At the PBEsol level, Si: the Si(001) surface with 3 O added, structure 083e39 shows an energy referenced to the starting point of -4.62 eV.